Computed values

PtS2 (space group R-3m) by r2SCAN+D4 → density 7.18 g/cm³, energy above competing phases 7 meV/atom; vs measured: PtS2 (P-3m1): density = 7.66 g/cm³ (298 K)
Rb4ZrSe4 (space group P42/nmc), face: (1 0 1) by r2SCAN+rVV10 → surface energy of the lowest termination of (101) 0.33 J/m²
Lu6N5 (space group C2/m), (010) surface plane by r²SCAN → surface energy 1.8 J/m2
Ti15TcS32 (space group Cm) by r2SCANh → energy of formation -1.5 eV/atom